Calculated properties

AuAg2Sn [P-6m2] by PET-OMat-S (machine-learned potential) -> formation energy from the elements 0.0 eV atom⁻¹
tetragonal ordered Al$_{0.5}$Ga$_{0.5}$P [P$\bar{4}$m2, no. 115] by PET-OMat-S (machine-learned potential) -> formation energy from the elements -0.5 eV atom⁻¹
Ba3Zn2Cd [P-3m1] by PBEsol -> formation energy from the elements -0.2 eV atom⁻¹
HfNbCN [P3m1] by PBEsol -> formation energy from the elements -1.2 eV atom⁻¹
trigonal Al$_{3}$P$_{2}$N [P3m1, no. 156] by PBE -> formation energy from the elements -0.7 eV atom⁻¹
rhombohedral ordered Zr$_{0.5}$Ti$_{0.5}$N [R$\bar{3}$m, no. 166] by vdW-DF-cx (remark: doubtful: it includes the strain energy of another functional's geometry) -> formation energy from the elements -2.2 eV atom⁻¹
Mg4AgAu3 [Im-3m] by PET-OMAD-S (machine-learned potential) -> formation energy from the elements -0.5 eV atom⁻¹
rhombohedral ZnCS$_{3}$ [R$\bar{3}$c, no. 167] by MACE-MPA-0 (machine-learned potential) -> formation energy from the elements 0.0 eV atom⁻¹
hexagonal Au$_{2}$AgSn [P$\bar{6}$m2, no. 187] by vdW-DF-cx -> formation energy from the elements 0.0 eV atom⁻¹
tetragonal ordered Sn$_{0.5}$Si$_{0.5}$O$_{2}$ [I$\bar{4}$, no. 82] by RPBE (remark: doubtful: it includes the strain energy of another functional's geometry) -> formation energy from the elements -1.9 eV atom⁻¹
tetragonal MoGeSi [P4/nmm, no. 129] by PBE (remark: doubtful: it includes the strain energy of another functional's geometry) -> formation energy from the elements -0.3 eV atom⁻¹
trigonal TiTaC [P3m1, no. 156] by r2SCAN+SOC -> formation energy from the elements -0.7 eV atom⁻¹
rhombohedral Ti$_{2}$AlB$_{6}$ [R$\bar{3}$m, no. 166] by PET-OMAD-S (machine-learned potential) -> formation energy from the elements -0.8 eV atom⁻¹
tetragonal LiAlGe [P4/nmm, no. 129] by PET-OMat-S (machine-learned potential) -> formation energy from the elements -0.3 eV atom⁻¹
tetragonal Na$_{2}$CuO$_{2}$ [I4/mmm, no. 139] by PBE (remark: doubtful: it includes the strain energy of another functional's geometry) -> formation energy from the elements -1.1 eV atom⁻¹
hexagonal ZrTaN$_{2}$ [P$\bar{6}$m2, no. 187] by r2SCAN -> formation energy from the elements -1.6 eV atom⁻¹
BeHgS2 [P3m1] by PET-MAD-S 1.6 (machine-learned potential) -> formation energy from the elements -0.6 eV atom⁻¹
IrAu [P-6m2] by PBEsol -> formation energy from the elements 0.4 eV atom⁻¹
rhombohedral CoNiSi$_{4}$ [R$\bar{3}$m, no. 166] by LDA (remark: doubtful: it includes the strain energy of another functional's geometry) -> formation energy from the elements -0.6 eV atom⁻¹
hexagonal TaWCo$_{6}$ [P$\bar{6}$m2, no. 187] by r2SCAN -> formation energy from the elements 0.0 eV atom⁻¹
trigonal VZr$_{2}$N$_{3}$ [P$\bar{3}$m1, no. 164] by PET-OMat-S (machine-learned potential) -> formation energy from the elements -1.5 eV atom⁻¹
rhombohedral ordered AlSb$_{0.75}$As$_{0.25}$ [R3m, no. 160] by SCAN (remark: doubtful: it includes the strain energy of another functional's geometry) -> formation energy from the elements -0.3 eV atom⁻¹
SrPd2P2 [I4/mmm] by PBEsol -> formation energy from the elements -0.9 eV atom⁻¹
cubic TiRuIrAl [F$\bar{4}$3m, no. 216] by PET-OMAD-S (machine-learned potential) -> formation energy from the elements -1.0 eV atom⁻¹